## P63/mmc Ta3AlC2(0001) on Fm-3m Cu(111)
r2SCAN+rVV10 results
work of separation: 4.49 J/m^2
shortest film–substrate distance: 2.50 Å
Φ(Ta₃AlC₂) − Φ(Cu): 0.167 eV

## Pnma SrCO3(101) on P-1 HfZrO4(001) [baddeleyite (001)]
r2SCAN+rVV10 results
work of separation: 1.07 J/m^2
shortest film–substrate distance: 2.21 Å
interface dipole potential step ΔV: -2.45 eV

## P6/mmm ZrB2(11-20) on Pca21 ZrO2(100)
r2SCAN+rVV10 results
remark: this method failed a lab check: work of separation
work of separation: 2.39 J/m^2

## Fm-3m Ag(111) on P63/mmc Pt2Si3(0001)
r2SCAN+rVV10 results
work of separation: 2.12 J/m^2
shortest film–substrate distance: 2.61 Å
Φ(Ag) − Φ(Pt₂Si₃): 0.00790 eV

## P4/nmm BaZrN2(001) on Pnma CsPbBr3(010)
r2SCAN+rVV10 results
work of separation: 0.807 J/m^2
shortest film–substrate distance: 2.31 Å
interface dipole potential step ΔV: -2.85 eV

## Xe (110)/AgInSe₂ (110) interface
r2SCAN+rVV10 results
work of separation: 0.213 J/m^2
shortest film–substrate distance: 3.59 Å
interface dipole potential step ΔV: -0.427 eV

## P4/mmm TiAlN2(001) [rock salt (100)] on Pm-3m TiRu(110)
r2SCAN+rVV10 results
work of separation: 3.60 J/m^2
shortest film–substrate distance: 2.50 Å
Φ(TiAlN₂) − Φ(TiRu): -1.88 eV

## RbLaS₂ (10-14)/Cu₂CdSiTe₄ (001) interface
r2SCAN+rVV10 results
work of separation: 0.593 J/m^2
shortest film–substrate distance: 2.22 Å
interface dipole potential step ΔV: -1.15 eV